{"formula": "Co1 Fe3 Ni4", "sg": "P4/mmm", "xc": "EAM (force field)", "remark": "without LO-TO splitting", "highest optical phonon frequency at Γ [cm⁻¹]": 306}
{"formula": "L12 Ni3Fe", "sg": "Pm-3m", "case": "+1.5% biaxial strain in the (111) plane", "xc": "PBEsol", "magnetic moment per atom [Bohr magnetons per atom]": 1.2, "measured": "unstrained Fe0.25Ni0.75 (Pm-3m): saturation moment per atom = 1.22 μB (single crystal, 300 K, atomically ordered, volume magnetization)"}
{"formula": "TiMo2Cu", "sg": "P4mm", "xc": "r2SCAN", "a-axis lattice constant [Å]": 3.181, "cell length c [Å]": 5.866, "ρ_calc [g cm⁻³]": 8.483, "average nearest-neighbor distance [Å]": 2.645}
{"formula": "Au2 Co1 Nb1", "sg": "P4/mmm", "xc": "PET-OMat-S (machine-learned potential)", "remark": "doubtful: it relaxed to a cell whose proportions differ from the given one's by over 8%", "G_VRH [GPa]": 21.64, "modulus of elasticity (Hill average) [GPa]": 62.19, "elastic stiffness constant C11 [GPa]": 190.6, "elastic stiffness constant C12 [GPa]": 140.9, "elastic stiffness constant C13 [GPa]": 155.3, "elastic stiffness constant C33 [GPa]": 194.7}
{"formula": "Cd3 Se1 Te3 Zn1", "sg": "P3m1", "xc": "r2SCAN", "lowest zone-center optical phonon frequency (negative if imaginary) [cm⁻¹]": 24.05}
{"formula": "Ge4 Ni1 Pd2 Pt1", "sg": "Pm", "case": "+1.5% uniaxial strain along [001]", "xc": "r2SCAN", "a-axis lattice constant [Å]": 5.631, "unit cell dimension b [Å]": 3.573, "cell length c [Å]": 6.214, "ρ_calc [g cm⁻³]": 10.06, "average nearest-neighbor distance [Å]": 2.448, "shortest Ge–neighbor distance in the first coordination shell [Å]": 2.418}
{"formula": "C6H16Al2Cl4N2", "sg": "P-1", "xc": "sX-LDA", "calculated lowest direct bandgap [eV]": 6.610}
{"formula": "Fe2 Mg1 O9 Sr3", "sg": "P3m1", "xc": "LDA", "maximum spin magnetic moment on a single atom [μ_B]": 2.128}
{"formula": "Co1 Fe1 Rh1 V1", "sg": "Pmmm", "xc": "PBEsol", "ρ_calc [g cm⁻³]": 9.618, "average nearest-neighbor distance [Å]": 2.535, "a-axis lattice constant [Å]": 3.575, "unit cell dimension b [Å]": 3.595, "cell length c [Å]": 3.609, "average Rh-site bond length (12 nearest neighbors) [Å]": 2.541}
{"formula": "Hf1 Ru2 Ti2 V2 Zr1", "sg": "P-4m2", "xc": "r2SCAN", "remark": "not the ground state", "magnetic moment per atom [Bohr magnetons per atom]": 0.7}
{"formula": "VPt2", "sg": "I41/amd", "case": "on the lattice of MnPt2", "xc": "OFR2", "density of states within about 0.4 eV of the Fermi energy [states/eV per atom]": 0.961}
{"formula": "S1 Sb2 Te2", "sg": "P2/m", "xc": "r²SCANh", "calculated lowest direct bandgap [eV]": 0.627}
{"formula": "Br1 C1 N1", "sg": "Pmmn", "case": "+1.6% biaxial strain in the (010) plane, other dimensions held", "xc": "rVV10", "strain energy per atom [meV/atom]": 1.674, "average in-plane normal stress (+ tensile, − compressive) [GPa]": 0.731}
{"formula": "C8 Si4 V1 Zr3", "sg": "P1", "xc": "PBEsol", "cell volume per atom [A^3/atom]": 12}
{"formula": "germanium disulfide", "sg": "P21/c", "xc": "HSE06+D3", "effective mass of electrons [mₑ]": 0.80}
{"formula": "La4 Ni1 Pd1 Sn8", "sg": "Cm", "xc": "r2SCAN", "ρ_calc [g cm⁻³]": 7.365, "average nearest-neighbor distance [Å]": 2.839, "a-axis lattice constant [Å]": 9.142, "unit cell dimension b [Å]": 9.074, "cell length c [Å]": 9.362, "lattice angle β of the conventional cell [degrees]": 104.1}
{"formula": "Ag5 Cl4 F1", "sg": "I4/mmm", "xc": "PET-OMAD-S (machine-learned potential)", "cell volume per atom [A^3/atom]": 20}
{"formula": "Cd4 O5 Sn1", "sg": "I4", "xc": "r2SCAN", "hole conductivity effective mass (directional harmonic mean) [mₑ]": 1.275}
{"formula": "Au1 Mg2 Pt9", "sg": "P4/mmm", "xc": "r2SCAN", "ΔH_f [eV atom⁻¹]": -0.4}
{"formula": "CuNiO2", "sg": "R-3m", "case": "on the lattice of CuFeO2", "xc": "MS0", "remark": "doubtful: a control may not isolate what it is meant to, or may not be quite as described", "density of states within about 0.2 eV of the Fermi energy [states/eV per atom]": 0.417, "average electron speed at the Fermi level [10⁵ m/s]": 2.770, "degree of spin polarisation around E_F [%]": 100, "maximum spin magnetic moment on a single atom [μ_B]": 1.136}
{"formula": "C20H14MnS10", "sg": "P-1", "xc": "r2SCAN", "magnetic moment per atom [Bohr magnetons per atom]": 0.1}
{"formula": "Zr2TiVS8", "sg": "P-3m1", "case": "at 2 GPa", "xc": "r²SCAN+D3(BJ)", "maximum spin magnetic moment on a single atom [μ_B]": 1.302}
{"formula": "B2 Pb1 Sn1 Ti4", "sg": "P2/m", "xc": "PBEsol", "cell volume per atom [A^3/atom]": 16}
{"formula": "theta-tantalum nitride", "case": "-2.4% biaxial strain in the (10-10) plane", "xc": "HSE06", "calculated bandgap energy [eV]": 0.0, "measured": "unstrained TaN (ε, hexagonal B35): band gap = 0 eV (a metal, no gap)"}